Relaxed structures from a DFT study of these cases:
- atomic C on the ferromagnetic Co(0001) surface; 2.1 C atoms/nm²
- subsurface interstitial C under the ferromagnetic Co(0001) surface; 2.1 C atoms/nm²
- inward diffusion of C at the ferromagnetic Co(0001) surface; 2.1 C atoms/nm²
- outward diffusion of C at the ferromagnetic Co(0001) surface; 2.1 C atoms/nm²
- the transition state for diffusion of C into the ferromagnetic Co(0001) surface; 2.1 C atoms/nm²

They can include metastable forms, forms that only their symmetry keeps from distorting, and reference structures, such as a clean host or a free molecule. Many lattices were held, and may come from another functional. Learned potentials proposed many of the starting structures, and made any amorphous part.

A slab (1 C and 54 Co atoms, net moment 83.3 μB), relaxed in rev-vdW-DF2 with the first 18 atoms held:
55
Lattice="7.4199 0 0 -3.7099 6.4258 0 0 0 23.5" pbc="T T F"
Co 0 1.428 5.5
Co 2.473 1.428 5.5
Co 4.947 1.428 5.5
Co -1.237 3.57 5.5
Co 1.237 3.57 5.5
Co 3.71 3.57 5.5
Co -2.473 5.712 5.5
Co 0 5.712 5.5
Co 2.473 5.712 5.5
Co 1.237 0.714 7.497
Co 3.71 0.714 7.497
Co 6.183 0.714 7.497
Co 0 2.856 7.497
Co 2.473 2.856 7.497
Co 4.947 2.856 7.497
Co -1.237 4.998 7.497
Co 1.237 4.998 7.497
Co 3.71 4.998 7.497
Co 0 1.428 9.515
Co 2.474 1.427 9.513
Co 4.946 1.427 9.513
Co -1.236 3.571 9.513
Co 1.236 3.571 9.513
Co 3.71 3.57 9.513
Co -2.472 5.712 9.513
Co 0 5.712 9.529
Co 2.472 5.712 9.513
Co 1.234 0.715 11.493
Co 3.71 0.716 11.498
Co 6.186 0.715 11.493
Co 0 2.853 11.494
Co 2.472 2.855 11.493
Co 4.948 2.855 11.493
Co -1.238 4.997 11.498
Co 1.239 4.997 11.498
Co 3.71 5 11.493
Co 0 1.428 13.518
Co 2.471 1.425 13.511
Co 4.949 1.425 13.511
Co -1.233 3.569 13.511
Co 1.233 3.569 13.511
Co 3.71 3.57 13.506
Co -2.472 5.716 13.511
Co 0 5.712 13.507
Co 2.472 5.715 13.511
Co 2.475 2.857 15.442
Co 4.945 2.857 15.442
Co 3.71 4.996 15.442
Co 1.219 0.724 15.458
Co 6.201 0.724 15.458
Co 3.71 0.78 15.502
Co 0 2.835 15.458
Co -1.294 4.964 15.502
Co 1.294 4.964 15.502
C 0 5.711 16.468

A slab (1 C and 54 Co atoms, net moment 83.6 μB), relaxed in rev-vdW-DF2 with the first 18 atoms held:
55
Lattice="7.4199 0 0 -3.7099 6.4258 0 0 0 23.5" pbc="T T F"
Co 0 1.428 5.5
Co 2.473 1.428 5.5
Co 4.947 1.428 5.5
Co -1.237 3.57 5.5
Co 1.237 3.57 5.5
Co 3.71 3.57 5.5
Co -2.473 5.712 5.5
Co 0 5.712 5.5
Co 2.473 5.712 5.5
Co 1.237 0.714 7.497
Co 3.71 0.714 7.497
Co 6.183 0.714 7.497
Co 0 2.856 7.497
Co 2.473 2.856 7.497
Co 4.947 2.856 7.497
Co -1.237 4.998 7.497
Co 1.237 4.998 7.497
Co 3.71 4.998 7.497
Co -0.002 1.427 9.514
Co 2.475 1.427 9.514
Co 4.946 1.428 9.515
Co -1.236 3.57 9.511
Co 1.237 3.572 9.514
Co 3.71 3.57 9.511
Co -2.473 5.712 9.511
Co 0 5.712 9.515
Co 2.473 5.712 9.515
Co 1.236 0.715 11.493
Co 3.711 0.713 11.5
Co 6.182 0.713 11.5
Co 0.001 2.855 11.494
Co 2.472 2.855 11.493
Co 4.946 2.854 11.497
Co -1.235 4.999 11.497
Co 1.237 4.999 11.5
Co 3.708 4.999 11.497
Co 0 1.428 13.494
Co 2.473 1.428 13.493
Co 4.946 1.429 13.523
Co -1.237 3.57 13.503
Co 1.236 3.57 13.494
Co 3.71 3.57 13.502
Co -2.474 5.711 13.503
Co -0.001 5.711 13.523
Co 2.474 5.711 13.523
Co 1.236 0.714 15.442
Co 0 2.856 15.442
Co 2.473 2.856 15.441
Co 4.946 2.87 15.449
Co -1.249 4.991 15.449
Co 3.722 4.991 15.449
Co 3.672 0.736 15.54
Co 6.221 0.736 15.54
Co 1.236 4.954 15.54
C 4.946 0 16.557

A slab (1 C and 54 Co atoms, net moment 83.6 μB), relaxed in rev-vdW-DF2 with the first 18 atoms held:
55
Lattice="7.4199 0 0 -3.7099 6.4258 0 0 0 23.5" pbc="T T F"
Co 0 1.428 5.5
Co 2.473 1.428 5.5
Co 4.947 1.428 5.5
Co -1.237 3.57 5.5
Co 1.237 3.57 5.5
Co 3.71 3.57 5.5
Co -2.473 5.712 5.5
Co 0 5.712 5.5
Co 2.473 5.712 5.5
Co 1.237 0.714 7.497
Co 3.71 0.714 7.497
Co 6.183 0.714 7.497
Co 0 2.856 7.497
Co 2.473 2.856 7.497
Co 4.947 2.856 7.497
Co -1.237 4.998 7.497
Co 1.237 4.998 7.497
Co 3.71 4.998 7.497
Co 0 1.428 9.522
Co 2.474 1.428 9.522
Co 4.947 1.416 9.503
Co -1.226 3.564 9.505
Co 1.237 3.57 9.522
Co 3.7 3.564 9.505
Co -2.473 5.723 9.505
Co 0.011 5.718 9.503
Co 2.463 5.718 9.503
Co 1.237 0.737 11.511
Co 3.715 0.711 11.519
Co 6.179 0.711 11.519
Co 0.02 2.844 11.511
Co 2.454 2.844 11.511
Co 4.947 2.789 11.467
Co -1.178 5.032 11.467
Co 1.237 5.003 11.519
Co 3.652 5.031 11.467
C -2.473 4.284 12.546
Co 0.002 1.429 13.57
Co 2.472 1.429 13.57
Co 4.947 1.404 13.572
Co -1.168 3.53 13.62
Co 3.642 3.531 13.62
Co 1.237 3.568 13.569
Co 0.021 5.724 13.572
Co 2.453 5.724 13.572
Co -2.473 5.79 13.62
Co 3.711 0.713 15.524
Co 6.184 0.714 15.524
Co 4.947 2.843 15.547
Co -1.226 5.004 15.547
Co 1.237 4.998 15.524
Co 3.7 5.004 15.547
Co 1.237 0.728 15.555
Co 0.013 2.848 15.554
Co 2.461 2.848 15.554

A slab (1 C and 54 Co atoms, net moment 83.6 μB), relaxed in rev-vdW-DF2 with the first 18 atoms held:
55
Lattice="7.4199 0 0 -3.7099 6.4258 0 0 0 23.5" pbc="T T F"
Co 0 1.428 5.5
Co 2.473 1.428 5.5
Co 4.947 1.428 5.5
Co -1.237 3.57 5.5
Co 1.237 3.57 5.5
Co 3.71 3.57 5.5
Co -2.473 5.712 5.5
Co 0 5.712 5.5
Co 2.473 5.712 5.5
Co 1.237 0.714 7.497
Co 3.71 0.714 7.497
Co 6.183 0.714 7.497
Co 0 2.856 7.497
Co 2.473 2.856 7.497
Co 4.947 2.856 7.497
Co -1.237 4.998 7.497
Co 1.237 4.998 7.497
Co 3.71 4.998 7.497
Co -0.001 1.428 9.51
Co 2.473 1.429 9.51
Co 4.947 1.428 9.51
Co -1.237 3.569 9.51
Co 1.237 3.57 9.519
Co 3.71 3.57 9.519
Co -2.474 5.711 9.51
Co 0.001 5.711 9.51
Co 2.473 5.712 9.519
Co 1.243 0.71 11.493
Co 3.703 0.71 11.493
Co 6.183 0.708 11.493
Co 0.005 2.858 11.493
Co 2.473 2.855 11.496
Co 4.942 2.858 11.493
Co -1.237 5.005 11.493
Co 1.237 4.998 11.496
Co 3.71 4.998 11.496
Co 0.042 1.403 13.485
Co 2.474 1.418 13.519
Co 4.905 1.403 13.485
Co -1.236 3.618 13.485
Co 1.253 3.579 13.519
Co 3.695 3.579 13.519
Co -2.465 5.716 13.519
Co -0.008 5.716 13.519
Co 2.474 5.694 13.519
C -1.236 2.141 14.662
Co 1.264 0.698 15.501
Co 3.683 0.698 15.501
Co 2.473 2.86 15.463
Co -1.236 5.028 15.502
Co 1.241 4.995 15.463
Co 3.707 4.995 15.463
Co 6.184 0.582 15.606
Co 0.114 2.921 15.606
Co 4.833 2.921 15.606

A slab (1 C and 54 Co atoms, net moment 82.8 μB), relaxed in rev-vdW-DF2 with the first 18 atoms held:
55
Lattice="7.4199 0 0 -3.7099 6.4258 0 0 0 23.5" pbc="T T F"
Co 0 1.428 5.5
Co 2.473 1.428 5.5
Co 4.947 1.428 5.5
Co -1.237 3.57 5.5
Co 1.237 3.57 5.5
Co 3.71 3.57 5.5
Co -2.473 5.712 5.5
Co 0 5.712 5.5
Co 2.473 5.712 5.5
Co 1.237 0.714 7.497
Co 3.71 0.714 7.497
Co 6.183 0.714 7.497
Co 0 2.856 7.497
Co 2.473 2.856 7.497
Co 4.947 2.856 7.497
Co -1.237 4.998 7.497
Co 1.237 4.998 7.497
Co 3.71 4.998 7.497
Co 0 1.432 9.51
Co 2.476 1.427 9.515
Co 4.944 1.427 9.515
Co -1.234 3.568 9.51
Co 1.234 3.568 9.51
Co 3.71 3.573 9.522
Co -2.475 5.711 9.522
Co 0 5.715 9.515
Co 2.475 5.711 9.522
Co 1.239 0.732 11.478
Co 3.71 0.715 11.515
Co 6.181 0.732 11.478
Co 2.46 2.846 11.478
Co 4.96 2.846 11.478
Co 0 2.856 11.505
Co -1.221 4.992 11.478
Co 1.221 4.992 11.479
Co 3.71 4.999 11.508
C 3.71 4.999 13.375
Co 0 1.437 13.541
Co 2.438 1.449 13.535
Co 4.981 1.449 13.535
Co -1.23 3.567 13.541
Co 1.23 3.567 13.541
Co 0 5.673 13.535
Co 3.71 3.287 13.566
Co -2.227 5.855 13.565
Co 2.227 5.856 13.566
Co 3.71 5 15.352
Co 1.235 0.734 15.537
Co 3.71 0.715 15.468
Co 6.185 0.734 15.537
Co 2.456 2.849 15.537
Co 4.964 2.849 15.537
Co 0 2.857 15.488
Co -1.221 4.988 15.537
Co 1.221 4.988 15.537

A slab (1 C and 54 Co atoms, net moment 82.8 μB), relaxed in rev-vdW-DF2 with the first 18 atoms held:
55
Lattice="7.4199 0 0 -3.7099 6.4258 0 0 0 23.5" pbc="T T F"
Co 0 1.428 5.5
Co 2.473 1.428 5.5
Co 4.947 1.428 5.5
Co -1.237 3.57 5.5
Co 1.237 3.57 5.5
Co 3.71 3.57 5.5
Co -2.473 5.712 5.5
Co 0 5.712 5.5
Co 2.473 5.712 5.5
Co 1.237 0.714 7.497
Co 3.71 0.714 7.497
Co 6.183 0.714 7.497
Co 0 2.856 7.497
Co 2.473 2.856 7.497
Co 4.947 2.856 7.497
Co -1.237 4.998 7.497
Co 1.237 4.998 7.497
Co 3.71 4.998 7.497
Co 0 1.428 9.515
Co 2.476 1.427 9.516
Co 4.944 1.427 9.516
Co -1.236 3.57 9.516
Co 1.236 3.57 9.516
Co 3.71 3.568 9.515
Co -2.471 5.713 9.515
Co 0 5.715 9.516
Co 2.471 5.713 9.515
Co 1.236 0.724 11.49
Co 3.71 0.714 11.513
Co 6.184 0.724 11.491
Co 0 2.856 11.493
Co 2.465 2.852 11.491
Co 4.955 2.852 11.492
Co -1.229 4.992 11.49
Co 1.229 4.992 11.491
Co 3.71 4.998 11.472
Co 0 1.439 13.523
Co 2.47 1.43 13.536
Co 4.949 1.43 13.536
Co 3.71 3.532 13.467
Co -1.228 3.565 13.523
Co 1.228 3.565 13.523
Co -2.438 5.733 13.464
Co 0 5.708 13.536
Co 2.438 5.732 13.465
C 3.711 5.003 14.603
Co 1.231 0.704 15.503
Co 3.71 0.713 15.477
Co 6.188 0.704 15.503
Co 0 2.855 15.47
Co 2.477 2.863 15.505
Co 4.942 2.863 15.505
Co -1.247 4.997 15.503
Co 1.246 4.996 15.504
Co 3.709 4.993 16.306

A slab (1 C and 54 Co atoms, net moment 83.5 μB), relaxed in rev-vdW-DF2 with the first 18 atoms held:
55
Lattice="7.4199 0 0 -3.7099 6.4258 0 0 0 23.5" pbc="T T F"
Co 0 1.428 5.5
Co 2.473 1.428 5.5
Co 4.947 1.428 5.5
Co -1.237 3.57 5.5
Co 1.237 3.57 5.5
Co 3.71 3.57 5.5
Co -2.473 5.712 5.5
Co 0 5.712 5.5
Co 2.473 5.712 5.5
Co 1.237 0.714 7.497
Co 3.71 0.714 7.497
Co 6.183 0.714 7.497
Co 0 2.856 7.497
Co 2.473 2.856 7.497
Co 4.947 2.856 7.497
Co -1.237 4.998 7.497
Co 1.237 4.998 7.497
Co 3.71 4.998 7.497
Co 0 1.433 9.523
Co 2.474 1.425 9.511
Co 4.946 1.425 9.511
Co -1.23 3.58 9.511
Co 1.23 3.58 9.511
Co 3.71 3.575 9.479
Co -2.465 5.72 9.51
Co 0 5.717 9.51
Co 2.465 5.721 9.511
Co 1.238 0.716 11.525
Co 3.71 0.688 11.507
Co 6.182 0.716 11.525
Co 2.41 2.823 11.461
Co 5.01 2.823 11.461
Co 0 2.859 11.521
Co -1.211 5.016 11.506
Co 1.21 5.016 11.506
Co 3.71 5.076 11.458
C 3.71 3.577 12.54
Co 0 0.04 13.592
Co 2.47 0.015 13.578
Co 4.95 0.015 13.577
Co -1.21 2.138 13.591
Co 1.21 2.138 13.592
Co 3.71 2.077 13.639
Co -2.408 4.333 13.635
Co 0 4.291 13.577
Co 2.408 4.333 13.635
Co 0 5.721 15.531
Co 0 1.439 15.55
Co 2.463 1.435 15.558
Co 4.956 1.435 15.558
Co -1.231 3.574 15.555
Co 1.23 3.574 15.555
Co 3.71 3.581 15.591
Co -2.476 5.731 15.556
Co 2.476 5.731 15.556

A slab (1 C and 54 Co atoms, net moment 83.4 μB), relaxed in rev-vdW-DF2 with the first 18 atoms held:
55
Lattice="7.4199 0 0 -3.7099 6.4258 0 0 0 23.5" pbc="T T F"
Co 0 1.428 5.5
Co 2.473 1.428 5.5
Co 4.947 1.428 5.5
Co -1.237 3.57 5.5
Co 1.237 3.57 5.5
Co 3.71 3.57 5.5
Co -2.473 5.712 5.5
Co 0 5.712 5.5
Co 2.473 5.712 5.5
Co 1.237 0.714 7.497
Co 3.71 0.714 7.497
Co 6.183 0.714 7.497
Co 0 2.856 7.497
Co 2.473 2.856 7.497
Co 4.947 2.856 7.497
Co -1.237 4.998 7.497
Co 1.237 4.998 7.497
Co 3.71 4.998 7.497
Co 0 1.431 9.509
Co 2.476 1.426 9.515
Co 4.944 1.426 9.515
Co -1.234 3.568 9.509
Co 1.234 3.568 9.509
Co 3.71 3.573 9.523
Co -2.476 5.71 9.523
Co 0 5.715 9.515
Co 2.476 5.71 9.523
Co 1.24 0.731 11.478
Co 3.71 0.714 11.515
Co 6.181 0.732 11.477
Co 2.459 2.845 11.477
Co 4.961 2.845 11.478
Co 0 2.856 11.503
Co -1.22 4.991 11.478
Co 1.22 4.99 11.477
Co 3.71 4.997 11.515
C 3.714 5.002 13.384
Co 0 1.438 13.54
Co 2.439 1.452 13.537
Co 4.982 1.45 13.539
Co -1.23 3.568 13.54
Co 1.23 3.568 13.54
Co 0.001 5.672 13.538
Co 3.71 3.288 13.558
Co -2.223 5.859 13.562
Co 2.227 5.856 13.557
Co 3.711 5 15.349
Co 1.235 0.735 15.536
Co 3.71 0.715 15.469
Co 6.185 0.734 15.535
Co 0.001 2.858 15.487
Co 2.458 2.851 15.535
Co 4.963 2.85 15.535
Co -1.22 4.988 15.537
Co 1.223 4.988 15.535

A slab (1 C and 54 Co atoms, net moment 83.1 μB), relaxed in rev-vdW-DF2 with the first 18 atoms held:
55
Lattice="7.4199 0 0 -3.7099 6.4258 0 0 0 23.5" pbc="T T F"
Co 0 1.428 5.5
Co 2.473 1.428 5.5
Co 4.947 1.428 5.5
Co -1.237 3.57 5.5
Co 1.237 3.57 5.5
Co 3.71 3.57 5.5
Co -2.473 5.712 5.5
Co 0 5.712 5.5
Co 2.473 5.712 5.5
Co 1.237 0.714 7.497
Co 3.71 0.714 7.497
Co 6.183 0.714 7.497
Co 0 2.856 7.497
Co 2.473 2.856 7.497
Co 4.947 2.856 7.497
Co -1.237 4.998 7.497
Co 1.237 4.998 7.497
Co 3.71 4.998 7.497
Co 0 1.427 9.509
Co 2.473 1.428 9.519
Co 4.947 1.428 9.519
Co -1.238 3.569 9.511
Co 1.238 3.569 9.511
Co 3.71 3.57 9.519
Co -2.474 5.713 9.51
Co 0 5.713 9.511
Co 2.474 5.713 9.51
Co 1.241 0.717 11.494
Co 3.71 0.714 11.496
Co 6.179 0.717 11.494
Co 0 2.862 11.493
Co 2.474 2.856 11.496
Co 4.946 2.856 11.496
Co -1.232 4.995 11.493
Co 1.232 4.995 11.493
Co 3.71 4.993 11.494
Co 2.488 1.436 13.517
Co 4.931 1.436 13.517
Co 0 1.478 13.487
Co -1.226 3.575 13.518
Co 1.226 3.575 13.518
Co 3.71 3.552 13.517
Co -2.43 5.686 13.487
Co 0 5.7 13.518
Co 2.43 5.686 13.487
C -3.71 6.425 14.66
Co 3.71 0.715 15.457
Co 0 2.887 15.503
Co 2.474 2.855 15.457
Co 4.946 2.855 15.457
Co -1.209 4.982 15.503
Co 1.209 4.982 15.503
Co 1.35 0.78 15.605
Co 6.069 0.78 15.605
Co 3.71 4.865 15.605
